Computed values

PtCuGa4 (P4/mmm)
functional: BEEF-vdW
calculated band gap Eg: 0.00 eV

Ti2Ni9Sb (P4/mmm), neutral point defect B_{i}, 48-atom cell
functional: HISS
electronic density of states near the Fermi level (within about 0.4 eV): 0.309 states/eV per atom

PbBiSbO6 (P312)
functional: MACE-MPA-0 (machine-learned potential)
cell volume per atom: 16.1 Å³ per atom

Mo4InGeC2 (11-20) (P-6m2), 6.2 Å film
functional: r2SCAN meta-GGA
work function Φ: 4.10 eV